Computed values

compound & symmetry & method & result \\
\hline
MgPtSn & No. 62 & r2SCAN & unscreened plasma energy of free electrons 4.57 eV; least unscreened plasma energy over polarisations 3.77 eV; lowest plasmon 15.41 eV; plasmonic quality −ε1/ε2 at 633 nm 0.24; sunlight absorbed by an opaque piece 39 %; daylight through a 10 nm film 29 % \\
SrAg4Au & No. 216 & r2SCAN & unscreened plasma energy of free electrons 4.67 eV; lowest plasmon 9.20 eV; plasmonic quality −ε1/ε2 at 633 nm 0.94; sunlight absorbed by an opaque piece 32 %; daylight through a 10 nm film 38 %; mean interband ε2 from 800 to 2500 nm 34 \\
cubic quadruple perovskite SrMn7O12 & - & r2SCAN+U & unscreened plasma energy of free electrons 2.81 eV; sunlight absorbed by an opaque piece 71 %; daylight through a 10 nm film 73 %; mean interband ε2 from 800 to 2500 nm 6.3 \\
MgTiRuRh & No. 216 & r2SCAN & unscreened plasma energy of free electrons 5.58 eV; lowest plasmon 15.39 eV; sunlight absorbed by an opaque piece 43 %; daylight through a 10 nm film 20 %; mean interband ε2 from 800 to 2500 nm 25 \\
HfZrGe4 & No. 38 & r2SCAN & unscreened plasma energy of free electrons 3.66 eV; least unscreened plasma energy over polarisations 2.26 eV; lowest plasmon 18.14 eV; sunlight absorbed by an opaque piece 42 %; daylight through a 10 nm film 17 %; width of hyperbolic range 0.00 eV \\
Sc2MgTiN & P4/mmm & r2SCAN & unscreened plasma energy of free electrons 3.01 eV; least unscreened plasma energy over polarisations 2.91 eV; lowest plasmon 13.45 eV; sunlight absorbed by an opaque piece 51 %; daylight through a 10 nm film 28 %; width of hyperbolic range 0.00 eV \\
LaNiGa & No. 62 & r2SCAN & unscreened plasma energy of free electrons 2.81 eV; least unscreened plasma energy over polarisations 2.47 eV; lowest plasmon 13.18 eV; sunlight absorbed by an opaque piece 43 %; daylight through a 10 nm film 20 %; width of hyperbolic range 0.00 eV \\
La3Pd2Sn7 & No. 65 & r2SCAN & unscreened plasma energy of free electrons 3.38 eV; least unscreened plasma energy over polarisations 2.28 eV; lowest plasmon 12.63 eV; plasmonic quality −ε1/ε2 at 633 nm 0.13; sunlight absorbed by an opaque piece 39 %; daylight through a 10 nm film 23 % \\
SmMo6Se8 & R-3 & r2SCAN & unscreened plasma energy of free electrons 1.23 eV; least unscreened plasma energy over polarisations 0.83 eV; lowest plasmon 20.52 eV; sunlight absorbed by an opaque piece 60 %; daylight through a 10 nm film 29 %; width of hyperbolic range 0.00 eV \\
YCu9In2 & R-3m & r2SCAN & unscreened plasma energy of free electrons 4.77 eV; least unscreened plasma energy over polarisations 4.50 eV; lowest plasmon 12.44 eV; plasmonic quality −ε1/ε2 at 633 nm 0.66; sunlight absorbed by an opaque piece 28 %; daylight through a 10 nm film 26 % \\
Ti2ZnAl3 & Cmmm & r2SCAN & unscreened plasma energy of free electrons 3.97 eV; least unscreened plasma energy over polarisations 3.53 eV; lowest plasmon 16.28 eV; plasmonic quality −ε1/ε2 at 633 nm 0.08; sunlight absorbed by an opaque piece 44 %; daylight through a 10 nm film 24 % \\
Sc2ZnP & Amm2 & r2SCAN & unscreened plasma energy of free electrons 3.37 eV; least unscreened plasma energy over polarisations 2.55 eV; lowest plasmon 16.01 eV; sunlight absorbed by an opaque piece 54 %; daylight through a 10 nm film 42 %; width of hyperbolic range 0.00 eV \\
TbPdGa & Pnma & r2SCAN & unscreened plasma energy of free electrons 3.75 eV; least unscreened plasma energy over polarisations 3.07 eV; lowest plasmon 13.50 eV; plasmonic quality −ε1/ε2 at 633 nm 0.43; sunlight absorbed by an opaque piece 39 %; daylight through a 10 nm film 36 % \\
TiPd8Zn2 & C2/m & r2SCAN & unscreened plasma energy of free electrons 3.10 eV; least unscreened plasma energy over polarisations 2.53 eV; plasmonic quality −ε1/ε2 at 633 nm 0.30; sunlight absorbed by an opaque piece 34 %; daylight through a 10 nm film 15 %; width of hyperbolic range 0.00 eV \\
AgAuSnSe4 & No. 74 & r2SCAN+rVV10 & unscreened plasma energy of free electrons 2.34 eV; least unscreened plasma energy over polarisations 2.00 eV; lowest plasmon 16.15 eV; sunlight absorbed by an opaque piece 62 %; daylight through a 10 nm film 53 %; width of hyperbolic range 0.00 eV \\
La2Al3Ge4 & Cmce & r2SCAN & unscreened plasma energy of free electrons 3.28 eV; least unscreened plasma energy over polarisations 1.91 eV; lowest plasmon 14.72 eV; sunlight absorbed by an opaque piece 38 %; daylight through a 10 nm film 14 %; width of hyperbolic range 0.00 eV \\
Sr3Ag4Al4 & No. 217 & r2SCAN & unscreened plasma energy of free electrons 2.58 eV; lowest plasmon 10.53 eV; plasmonic quality −ε1/ε2 at 633 nm 0.19; sunlight absorbed by an opaque piece 41 %; daylight through a 10 nm film 24 %; mean interband ε2 from 800 to 2500 nm 33 \\
Sr3Cu4 & No. 63 & r2SCAN & unscreened plasma energy of free electrons 2.94 eV; least unscreened plasma energy over polarisations 2.15 eV; lowest plasmon 6.94 eV; plasmonic quality −ε1/ε2 at 633 nm 0.79; sunlight absorbed by an opaque piece 35 %; daylight through a 10 nm film 40 % \\
Mn3GeC & I4/mcm & r2SCAN & unscreened plasma energy of free electrons 2.05 eV; least unscreened plasma energy over polarisations 1.90 eV; lowest plasmon 19.53 eV; sunlight absorbed by an opaque piece 45 %; daylight through a 10 nm film 24 %; width of hyperbolic range 0.00 eV \\
Sc2RuGe2 & P4/mbm & r2SCAN & unscreened plasma energy of free electrons 3.28 eV; least unscreened plasma energy over polarisations 2.31 eV; lowest plasmon 18.01 eV; sunlight absorbed by an opaque piece 49 %; daylight through a 10 nm film 23 %; width of hyperbolic range 0.23 eV \\
ThPu2C2 & R-3m & r2SCAN & unscreened plasma energy of free electrons 1.28 eV; least unscreened plasma energy over polarisations 0.27 eV; lowest plasmon 14.29 eV; sunlight absorbed by an opaque piece 50 %; daylight through a 10 nm film 33 %; width of hyperbolic range 0.00 eV \\
Co3Cu2Al8 & No. 65 & r2SCAN & unscreened plasma energy of free electrons 4.83 eV; least unscreened plasma energy over polarisations 4.01 eV; lowest plasmon 17.21 eV; plasmonic quality −ε1/ε2 at 633 nm 0.19; sunlight absorbed by an opaque piece 40 %; daylight through a 10 nm film 35 % \\
erbium & No. 194 & r2SCAN & unscreened plasma energy of free electrons 3.40 eV; least unscreened plasma energy over polarisations 3.17 eV; lowest plasmon 7.48 eV; sunlight absorbed by an opaque piece 46 %; daylight through a 10 nm film 24 %; width of hyperbolic range 0.00 eV \\
Au4Zn5 & No. 139 & r2SCAN & unscreened plasma energy of free electrons 8.41 eV; plasmonic quality −ε1/ε2 at 633 nm 1.5; sunlight absorbed by an opaque piece 18 %; daylight through a 10 nm film 24 %; width of hyperbolic range 0.00 eV; mean interband ε2 from 800 to 2500 nm 32 \\